Mo2Rh2Pt5 (C2/m) by DFT (PBEsol) → formation energy -0.28 eV per atom
Nb6CuAsP (P-6) by r2SCAN meta-GGA → formation energy -0.43 eV per atom
AgBO2 (C2/c) by MACE-MPA-0+D3(BJ) (machine-learned potential) → formation energy -1.60 eV per atom
RbO2F2 (C2/m) by WC (remark: doubtful: it includes the strain energy of another functional's geometry) → formation energy -1.06 eV per atom
CaMg2Hf9N3 (P-3m1) by rMS-RPBEl (remark: doubtful: it includes the strain energy of another functional's geometry) → formation energy -0.45 eV per atom
Na4TlI5 (Immm) by r2SCAN meta-GGA → formation energy -1.44 eV per atom
AsCuGa3PTe2 (I212121) by HSE06 hybrid DFT → formation energy -0.43 eV per atom
AuPS2 (Pm) by rev-vdW-DF2 → formation energy -0.17 eV per atom
Ni4PdPt3 (P4mm) by HSE06 hybrid DFT (remark: doubtful) → formation energy -0.26 eV per atom
ordered LiAl0.5Ga0.5Te2 (Pc) by MS1 (remark: doubtful: it includes the strain energy of another functional's geometry) → formation energy -0.74 eV per atom
BrClCsHgI (P21/m) by SevenNet-0 (machine-learned potential) (remark: doubtful: it relaxed to a cell whose proportions differ from the given one's by over 8%) → formation energy -1.14 eV per atom
Ni3V (P63/mmc) by DFT-LDA (remark: doubtful: it includes the strain energy of another functional's geometry) → formation energy -0.26 eV per atom
La5S4Tl (I4/m) by SOGGA → formation energy -1.79 eV per atom
S4SeTeW3 (Cm) by rev-vdW-DF2 → formation energy -0.73 eV per atom
ordered Sn0.5Ge0.5Se2 (P21/m), 2D slab, 1 layer by r2SCAN+D3(BJ) → formation energy -0.22 eV per atom
In4PdY5 (P4/mmm) by PET-OMAD-S (machine-learned potential) → formation energy -0.63 eV per atom
ordered TiIrSi0.5Ge0.5 (P-6m2) by r2SCAN+SOC → formation energy -0.83 eV per atom
fergusonite lutetium niobate by r2SCAN+D3(BJ) (remark: doubtful: it includes the strain energy of another functional's geometry) → formation energy -3.46 eV per atom
Ag2Mg6Rh (P-3m1) by r2SCAN meta-GGA → formation energy -0.19 eV per atom
C5Ge3Pb4Si4 (Imm2) by PET-MAD-S 1.6 (machine-learned potential) → formation energy 0.57 eV per atom
AsBrClPSr4 (P2/m) by r2SCAN meta-GGA → formation energy -1.91 eV per atom
LiCuAg2Cl4 (I-42m) by rSCAN (remark: doubtful: it includes the strain energy of another functional's geometry) → formation energy -0.93 eV per atom
S5SeZn6 (C222) by optB88-vdW (remark: doubtful: it includes the strain energy of another functional's geometry) → formation energy -0.91 eV per atom
AuBaSiZn2 (I4mm) by HSE06 hybrid DFT (remark: doubtful: it includes the strain energy of another functional's geometry) → formation energy -0.41 eV per atom
InAl3As2Sb2 (Cm) by r2SCAN meta-GGA → formation energy -0.36 eV per atom
As6Cu6HfZr2 (P-31m) by DFT (PBEsol) → formation energy -0.47 eV per atom
NSc2Sn (P63/mmc) by PET-OMat-S (machine-learned potential) → formation energy -1.31 eV per atom
weberite-type O7TaY3 (C2221) by WC (remark: doubtful: it includes the strain energy of another functional's geometry) → formation energy -3.50 eV per atom
AgLa2OP2 (C2/m) by r2SCAN+D3(BJ) → formation energy -1.90 eV per atom
Fe6MnNi8Pt (I4mm) by r2SCAN meta-GGA → formation energy -0.13 eV per atom
Nb2Si6Ti (C222) by optB88-vdW (remark: doubtful: it includes the strain energy of another functional's geometry) → formation energy -0.41 eV per atom
La2Pd2SiAs (P-6m2) by optPBE-vdW (remark: doubtful: it includes the strain energy of another functional's geometry) → formation energy -1.08 eV per atom